cubic perovskite BaNbO3 [Pm-3m, #221], Al_Nb, 1 out of 7 by DFT-PBEsol -> D(E) averaged from about 0.4 eV below to about 0.4 eV above EF 0.214 states/eV per atom
Ca3Mg4La [P4/mmm], neutral La-on-Ca antisite (site 1 of 2), 32-atom cell by SCAN -> D(E) averaged from about 0.4 eV below to about 0.4 eV above EF 0.890 states/eV per atom
PdNi7Ge2Si6 [Pm, #6], neutral Ge_Ni (next to 2 Ni, 2 Pd and 6 Si), supercell size: 32 atoms by SG4 -> D(E) averaged from about 0.4 eV below to about 0.4 eV above EF 0.362 states/eV per atom
MgRh6SiAs3 [P-6m2], Cd substituting for Mg, 25% Cd by DFT-r2SCAN -> D(E) averaged from about 0.4 eV below to about 0.4 eV above EF 0.436 states/eV per atom
Nb2AlC MAX phase [P63/mmc], Cr substituting for Nb, 1 in 16 by N12 -> D(E) averaged from about 0.4 eV below to about 0.4 eV above EF 0.414 states/eV per atom
Ta4CrMo5C4N6 [P3m1, #156], distant pair by DFT-r2SCAN -> D(E) averaged from about 0.4 eV below to about 0.4 eV above EF 0.249 states/eV per atom
Pd2AgSn4 intermetallic [R-3m, #166], Sb_Sn (10-fold site), 1 out of 16 by r2SCAN+SOC -> D(E) averaged from about 0.4 eV below to about 0.4 eV above EF 0.364 states/eV per atom
U2PN2 [P-3m1, #164] by DFT-r2SCAN -> D(E) averaged from about 0.4 eV below to about 0.4 eV above EF 0.862 states/eV per atom, spin polarization near the Fermi level 83.45 %, largest local magnetic moment (spin contribution) 1.509 μB; vs expt.: ordered moment = 1.7 μB (for U, 4.2 K)
Y2Lu2As2SbBi [P2/m, #10] by DFT-r2SCAN -> D(E) averaged from about 0.4 eV below to about 0.4 eV above EF 0.135 states/eV per atom, ΔE_mix vs. P2/m Lu4As2SbBi and P2/m Y4As2SbBi 4.993 meV atom⁻¹
Y4Ag intermetallic [I4/mmm, #139] by DFT-r2SCAN -> D(E) averaged from about 0.4 eV below to about 0.4 eV above EF 1.408 states/eV per atom
WPd3 [Fmmm] by DFT-PBEsol -> D(E) averaged from about 0.4 eV below to about 0.4 eV above EF 0.642 states/eV per atom
1T-silicon ditelluride, Ag_Si, 1 out of 9 by MS-B86bl -> D(E) averaged from about 0.4 eV below to about 0.4 eV above EF 0.392 states/eV per atom
Nb2MoS5Se [Cm] by rev-vdW-DF2 -> D(E) averaged from about 0.4 eV below to about 0.4 eV above EF 0.639 states/eV per atom
Ca3YPt4 intermetallic [I4/mmm, #139], neutral V_Y, supercell size: 32 atoms by r2SCAN+SOC -> D(E) averaged from about 0.4 eV below to about 0.4 eV above EF 0.295 states/eV per atom
Y-124 (Y-124), Co_Cu (site 1 of 2), 12.5% Co doping by DFT-PBEsol -> D(E) averaged from about 0.4 eV below to about 0.4 eV above EF 0.319 states/eV per atom, spin polarization near the Fermi level -29.01 %, net spin magnetic moment per cell 2.495 μB, largest local magnetic moment (spin contribution) 1.671 μB
Fe5Pt4 intermetallic [I4/mmm, #139] by DFT-r2SCAN -> D(E) averaged from about 0.4 eV below to about 0.4 eV above EF 0.731 states/eV per atom, spin polarization near the Fermi level -62.14 %, largest local magnetic moment (spin contribution) 3.103 μB
Ga5AlN2As4 [Cm, #8], S_N (site 1 of 2), 1 out of 6 by DFT (LDA) -> D(E) averaged from about 0.4 eV below to about 0.4 eV above EF 0.112 states/eV per atom
Ti3V3Pb2O (titanium vanadium lead oxide) [P1, #1] by DFT-PBEsol -> D(E) averaged from about 0.4 eV below to about 0.4 eV above EF 0.771 states/eV per atom, ΔE_mix vs. P-3m1 Ti6Pb2O and P-3m1 V6Pb2O -15.29 meV atom⁻¹
V5Se4 (vanadium selenide) [I4/m, #87], Li_V (12-fold site), 1 out of 15 by DFT-r2SCAN -> D(E) averaged from about 0.4 eV below to about 0.4 eV above EF 0.745 states/eV per atom
Hf2ZrIr9 intermetallic [P4/mmm, #123], Ta_Hf, 1 out of 4 by HSEsol -> D(E) averaged from about 0.4 eV below to about 0.4 eV above EF 0.438 states/eV per atom
Y2Pd3RhGe4 (yttrium palladium rhodium germanide) [C222, #21], In_Pd (4-fold site), 1 out of 9 by DFT-HSE06 -> D(E) averaged from about 0.4 eV below to about 0.4 eV above EF 0.395 states/eV per atom
Ti3B2 (titanium boride) [P4/mbm, #127] by DFT-PBEsol -> D(E) averaged from about 0.4 eV below to about 0.4 eV above EF 0.945 states/eV per atom
Ni6In2SnSb (nickel indium tin antimonide) [P2, #3] by DFT-HSE06 -> D(E) averaged from about 0.4 eV below to about 0.4 eV above EF 0.387 states/eV per atom
Zr4AlN2 (zirconium aluminum nitride) [Cmcm, #63], P_N, 25% P doping by r2SCAN+D3(BJ) -> D(E) averaged from about 0.4 eV below to about 0.4 eV above EF 0.392 states/eV per atom